Simulation summary

At the hybrid DFT (HSE06) level, SiO2 (Cc) shows a calculated band gap of 7.50 eV. Experimentally, SiO2 (phase not stated) has a band gap of 9.0 eV (indirect).

According to DFT (r2SCAN), TaNb₆Ru (I4/mmm, #139) has a calculated band gap of 0.00 eV.

At the DFT (r2SCAN) level, Hf2AuP (R-3m) shows a calculated band gap of 0.00 eV.

According to hybrid DFT (HSE06), RbPuGeSe₃ (P2₁/m, #11) has a calculated band gap of 1.24 eV.

At the hybrid DFT (HSE06) level, Ca5NbN5 (Pbcm) shows a calculated band gap of 2.52 eV.

At the hybrid DFT (HSE06) level, HfAuGa (F-43m) shows a calculated band gap of 0.82 eV.

At the r²SCAN+rVV10 level, Sc₂HBr₃ (C2/m, #12) shows a calculated band gap of 0.00 eV.

According to hybrid DFT (HSE06), FeRuTe₄ (P2/m, #10) has a calculated band gap of 1.03 eV.

According to r²SCAN+rVV10, Ag6MoBr12 (R-3) has a calculated band gap of 0.00 eV.

According to r²SCAN+U+rVV10, Tl₂BaMnBr₆ (P2₁/c, #14) has a calculated band gap of 3.92 eV.

At the hybrid DFT (HSE06) level, La₃Au₃Bi₄ (I-43d, #220) shows a calculated band gap of 0.77 eV.

At the r²SCAN+rVV10 level, PbUS₃ (Pnma, #62) shows a calculated band gap of 0.00 eV.